r²SCAN predicts that Ni₃Pt (space group Pm3̄m, #221) (on the lattice of Ni3Fe) (remark: doubtful) has a K_0 of 348 GPa.
GGA-PBE predicts that In₅AlN₆ (space group R3, #146) has a calculated smallest direct gap of 0.193 eV.
GGA-PBEsol gives TaVO5 (space group P21/m) (+0.5% uniaxial strain along [100]) a hole effective mass (harmonic mean over directions) of 2.467 m_0, a strain energy of 0.152 meV per atom and a uniaxial normal stress (compression negative) of 0.965 GPa.
PBE0 gives wurtzite GaN (space group P63mc) a calculated band-gap energy of 4.13 eV. When GaN (P63mc) is measured, the band gap is 3.5 eV (hexagonal, 0 K).
MACE-MPA-0 (machine-learned potential) predicts that TaNbIr2 (space group P4/mmm) (+1.6% biaxial strain in the (001) plane, other dimensions held) has a strain energy of 14.82 meV per atom and a mean in-plane normal stress in the tension-positive convention of 8.864 GPa.
LDA gives HgClI (space group P4̄m2, #115) (remark: doubtful: it relaxed to a cell whose proportions differ from the given one's by over 8%) an electron effective mass m* of 0.16 m_0.
GGA-PBEsol gives SrZrO2Se (space group P4/mmm) (on the lattice of SrZrO2S) a calculated band-gap energy of 1.79 eV.
SevenNet-0 (machine-learned potential) predicts that ordered Cd₀.₅Zn₀.₅Se (space group P3m1, #156) (remark: without LO-TO splitting) has a maximum zone-center phonon frequency (no LO-TO splitting) of 189 1/cm.
GGA-PBEsol gives YSc₂AlN₄ (space group I4/mmm, #139) (remark: doubtful: the gap is so narrow that the bands may be inverted) an electron effective mass m* of 0.22 m_0.
GGA-PBE predicts that Sr₂NbTiO₆ (space group P4/mmm, #123) (+1.5% shear strain between [110] and [001]) has a mean nearest-neighbor separation of 2.145 angstrom, a smallest first-neighbour distance of strontium of 2.732 angstrom and a maximum first-shell bond length around strontium of 2.941 angstrom.
PET-MAD-S 1.6 (machine-learned potential) gives Ti₃Mo₃Al₂C₄ (space group P3̄m1, #164) a softest optical mode frequency at q = 0 (negative if unstable) of 65.66 1/cm.
GGA-PBEsol gives Au₃Bi₂ (space group P3̄m1, #164) a mass per unit volume of 14.19 g cm⁻³, a mean nearest-neighbor separation of 2.852 angstrom, a lattice parameter along the a axis of 4.597 angstrom, a cell length c of 6.450 angstrom and a mean Bi-site bond distance (CN = 11) of 3.240 angstrom.
r2SCAN+rVV10 predicts that Pb₂SO₅ (space group C2/m, #12) (-3% uniaxial strain along [010]) has an electron effective mass m* of 0.58 m_0.
PET-OMat-S (machine-learned potential) gives ordered InP₀.₄As₀.₆ (space group Imm2, #44) (-0.75% biaxial strain in the (010) plane) a strain energy of 1.025 meV per atom and a mean in-plane normal stress in the tension-positive convention of -0.791 GPa.
GGA-PBE gives MnHg₂Te₃ (space group Cm, #8) (+3% shear strain between [010] and [001]) a maximum local spin moment of 4.702 Bohr magnetons, a strain energy of 1.033 meV per atom and a stress in shear of 0.314 GPa.
GGA-PBE gives Ti₂HfMoSi₄ (space group Pmm2, #25) an average DOS within approximately ±0.2 eV of the Fermi level of 0.640 states/eV per atom.